Calculated properties

PbCd5S6 (Pm), neutral Cd vacancy (site 3 of 5), 24-atom cell, from the pure elements
functional: HSE06
remark: doubtful: it includes the strain energy of another functional's geometry
ΔE$_{f}$: 3.80 eV

Pt5SnP (P4/mmm), neutral Sn vacancy, 28-atom cell, from the pure elements
functional: HSE06
remark: doubtful: it includes the strain energy of another functional's geometry
ΔE$_{f}$: 1.62 eV

Ba$_{2}$ScHfO$_{6}$ (Fm$\bar{3}$m), neutral O monovacancy (V$_{O}$), 30-atom cell, μ$_{i}$ = μ$_{i}$(pure element)
functional: MACE-MPA-0 (machine-learned potential)
ΔE$_{f}$: 0.26 eV

Ag$_{7}$Al (Fm$\bar{3}$m), neutral Al monovacancy (V$_{Al}$), supercell of 32 atoms, under aluminum-rich conditions
functional: PET-OMat-S (machine-learned potential)
ΔE$_{f}$: 1.21 eV

MgCu$_{3}$Zn$_{9}$ (P$\bar{1}$), neutral Mg antisite on the Zn site (Mg$_{Zn}$) (14-fold site), 26-atom cell, μ$_{i}$ = μ$_{i}$(pure element)
functional: r²SCAN
ΔE$_{f}$: -0.06 eV

Hf$_{2}$TiGe$_{2}$ (P4/mbm), neutral N interstitial (N$_{i}$), 30-atom cell, μ$_{i}$ = μ$_{i}$(pure element)
functional: r²SCAN
ΔE$_{f}$: -3.19 eV

HfTeSe4 (C2/m), neutral Se vacancy (next to 2 Hf and 1 Te), 36-atom cell, from the pure elements
functional: GGA-PBEsol
remark: doubtful: it includes the strain energy of another functional's geometry
ΔE$_{f}$: 1.77 eV

WMo3S6Se2 (Imm2), neutral Se vacancy, 24-atom cell, from the pure elements
functional: HSE06+D3(BJ)
remark: doubtful: it includes the strain energy of another functional's geometry
ΔE$_{f}$: 3.65 eV

YCu6Ge2 (P4/mmm), neutral Cu vacancy (6-fold site), 36-atom cell, from the pure elements
functional: r²SCAN
ΔE$_{f}$: 0.74 eV

Hf$_{3}$Se$_{2}$, neutral Se monovacancy (V$_{Se}$) in a sheet, supercell of 20 atoms, under hafnium-rich conditions
functional: GGA-PBEsol
ΔE$_{f}$: 1.35 eV

ordered MoS$_{0.5}$Te$_{1.5}$ (P$\bar{6}$m2), neutral Mo monovacancy (V$_{Mo}$) (site 2 of 3), 36-atom cell, μ$_{i}$ = μ$_{i}$(pure element)
functional: vdW-DF2
remark: doubtful: it includes the strain energy of another functional's geometry
ΔE$_{f}$: 1.89 eV

LaScAl$_{4}$ (C2/m), neutral Sc monovacancy (V$_{Sc}$), 36-atom cell, μ$_{i}$ = μ$_{i}$(pure element)
functional: PET-MAD-S 1.6 (machine-learned potential)
ΔE$_{f}$: 1.53 eV

MnFe$_{8}$Pt$_{2}$Pd (Pm), neutral N interstitial (N$_{i}$), 24-atom cell, μ$_{i}$ = μ$_{i}$(pure element)
functional: WC
remark: not the ground state; doubtful: it includes the strain energy of another functional's geometry
ΔE$_{f}$: -1.72 eV

Ti$_{2}$TaNbC$_{4}$ (I4/mmm), neutral Ti monovacancy (V$_{Ti}$), 32-atom cell, μ$_{i}$ = μ$_{i}$(pure element)
functional: r2SCAN-L
remark: doubtful: it includes the strain energy of another functional's geometry
ΔE$_{f}$: 6.07 eV

Ti$_{3}$MoSi$_{4}$ (Cmc2$_{1}$), neutral Ti antisite on the Mo site (Ti$_{Mo}$), 32-atom cell, μ$_{i}$ = μ$_{i}$(pure element)
functional: vdW-DF-C09
remark: doubtful: it includes the strain energy of another functional's geometry
ΔE$_{f}$: -1.20 eV

ScPdAuZn (F-43m), neutral Pd-on-Zn antisite, 32-atom cell, from the pure elements
functional: HSE06
remark: doubtful: it includes the strain energy of another functional's geometry
ΔE$_{f}$: -0.24 eV